r2SCAN+rVV10 gives LaBa3Se4 (space group No. 65) a Drude plasma energy ħΩ_p of 2.92 eV, an rms band velocity at the Fermi level of 6.15 ×10⁵ m/s, an interconnect figure of merit ρλ of 35.6 ×10⁻¹⁶ Ω m², a lowest Drude plasma frequency of 2.77 eV, a max. plasma freq. of 3.00 eV and a resistivity–mean free path product along the best axis of 33.3 ×10⁻¹⁶ Ω m².

r2SCAN gives Al2Fe5 (space group No. 166) a magnetic moment on the aluminum atom of -0.10 μ_B.

r2SCAN+rVV10 gives RaP3 (space group No. 12) a density of states effective mass for electrons of 0.76 mₑ, an effective density of states in the conduction band at 300 K of 1.7e+19 per cm³, an energy offset of the second conduction band from the first of 0.63 eV, an effective hole mass of 1.2 mₑ, a density of states effective mass of holes of 2.1 mₑ and a valence-band effective DOS at 300 K of 7.4e+19 per cm³.

r2SCAN predicts that Ti6BBi2 (space group No. 189) has a Bi 6p electron count per atom (filled states) of 3.8 and a Bi 6p-band center vs. E_F (occupied states) of -3.82 eV.

r2SCAN+rVV10 predicts that ordered Ba0.5Sr0.5Te0.5Se0.5 (space group No. 160) has a hole effective mass in the ab plane of 0.67 mₑ and a c-axis hole mass m_h,c of 1.0 mₑ.

r2SCAN gives Ga2GeSe4 (space group No. 66) a formation enthalpy of -0.44 eV atom⁻¹.

r2SCAN gives Mo9Se11 (space group No. 176) a g(E_F) of 0.45 per eV per atom.

r2SCAN gives RuMg2Sc3 (space group No. 123) a mean Bader charge on scandium atoms of 1.16 e, a mean Bader charge on magnesium atoms of -0.40 e and a mean Bader charge on ruthenium atoms of -2.68 e.

r2SCAN gives Pu3NH5 (space group C2/c) a computed smallest direct band-gap energy E_g,dir of 0.15 eV and a computed band gap including spin-orbit coupling of 0.00 eV.

r2SCAN shifted to the HSE06 gap gives BaCuCmS3 (space group No. 63) a refractive index for 589 nm light polarised parallel to the a-axis of 2.68, a real part of the refractive index for E ∥ b at 589 nm of 2.56 and a n_c(589 nm) of 2.68.

r2SCAN+rVV10 predicts that AuSb4Te7 (space group P-3m1) has a reflectance at 450 nm of 73 %, a reflectance at 550 nm of 67 %, a reflectance at 633 nm of 66 % and a reflectance at 650 nm of 66 %.

r2SCAN+U predicts that PuK2F6 (space group No. 71) has a zz component of the K electric-field-gradient tensor in its principal axis system of -0.77 ×10²¹ V/m², a η of the EFG at K of 0.24, a magnitude of the K quadrupole coupling constant of 1.13 MHz and a highest-frequency K NQR line of 0.570 MHz.

r2SCAN+U+rVV10 gives InMnSrCl5 (space group No. 15) a distance to the convex hull of 97 meV/atom and a density of 2.90 g/cm3.

r2SCAN+U shifted to the HSE06 gap predicts that NaTi4O8 (space group P-1) has a RI at 589 nm (vibration direction 22° from b) of 1.84, a RI at 589 nm (10° from the c axis) of 1.97 and a n (λ = 589 nm, E nearly ⊥ bc) of 2.24.

r2SCAN + SOC predicts that PtMnSrO6 (space group No. 149) (remark: may be wrong, to judge by measurements) has a Mn orbital magnetic moment (spin quantization axis along c) of -0.042 μ_B, a Pt orbital magnetic moment (spin quantization axis along c) of 0.045 μ_B, an O orbital magnetic moment (spin quantization axis along c) of 0.012 μ_B, a m_orb(Mn) for M ∥ [1 −1 0] of -0.035 μ_B, a m_orb(Pt) for M ∥ [1 −1 0] of 0.126 μ_B and a m_orb(O) for M ∥ [1 −1 0] of 0.016 μ_B.

r2SCAN+rVV10 shifted to the HSE06 gap gives UIBr6 (space group No. 12) a refractive index at 589 nm in a direction 7° from the a axis of 1.98, a real part of the refractive index for E ∥ b at 589 nm of 2.05 and a n(589 nm) nearly ⊥ ab of 2.66.